crystal, symmetry, case, functional, remark, result
α-VIr, -, "ε_[100] = -1%, uniaxial", SevenNet-l3i5 (machine-learned potential), doubtful: it relaxed to a cell whose proportions differ from the given one's by over 8%, lowest zone-centre optic mode frequency (negative when imaginary) 35.89 cm⁻¹
Na₂MnSnCl₆, R3, in the unit cell of Na₂MnSnBr₆, HSE06, -, theoretical electronic band gap 3.96 eV